compound & space group & method & remark & formation energy [eV atom⁻¹] \\
\hline
D019 WIr₃ & P6₃/mmc & AM05 & - & -0.37 \\
YInSbAsO₈ & I4̄m2 & AM05 & - & -1.68 \\
CdZn₃SeTe₃ & R3m & LDA & doubtful: it includes the strain energy of another functional's geometry & -0.41 \\
In₂AlGaSe₄ & I4̄2m & r2SCAN+SOC & - & -0.74 \\
Mg6RhAg & I4/mmm & HSE06 & - & -0.24 \\
La₂ZnGa & Pmm2 & HSE06 & - & -0.49 \\
GaGe₅ & P6̄m2 & LDA & doubtful: it includes the strain energy of another functional's geometry & 0.32 \\
ScBiAs₂Se₄Te₂ & Cm & MS0 & doubtful: it includes the strain energy of another functional's geometry & -0.48 \\
Zr₂AlSi₂ & Immm & r2SCAN & - & -0.80 \\
SrNiCuAl & R3m & SCAN & - & -0.34 \\
Ta4Co7Rh & P-1 & PBEsol & - & -0.25 \\
MgHgSe₂ & R3̄m & r2SCAN & - & -0.78 \\
In₂SnTe₅ & P1 & HSE06 & - & -0.27 \\
SbAlO3 & R3m & r2SCAN & - & -2.24 \\
Hf₆C & P3̄1m & LDA & doubtful: it includes the strain energy of another functional's geometry & -0.22 \\
TiVPd₂Si₄ & P4/mmm & PBEsol & - & -0.52 \\
MgZnSi2Sb4 & I-4 & PBEsol & - & 0.03 \\
ZnY2Sc & P4/mmm & PET-MAD-S 1.6 (machine-learned potential) & - & -0.16 \\
LiHfNO & Pmmn & HSE06 & doubtful: it includes the strain energy of another functional's geometry & -2.24 \\
CBiO₃ & R3̄m & LDA & - & -1.52 \\
TiVB₄ & Immm & PET-OMat-S (machine-learned potential) & - & -0.89 \\
Zr₈Pt₂AgAu & I4/mmm & MS2 & doubtful: it includes the strain energy of another functional's geometry & -0.51 \\
K₂BeGeCl₆ & R3 & r2SCAN & - & -1.67 \\
V₄AuSnC₂ & P6̄m2 & PBEsol & - & -0.43 \\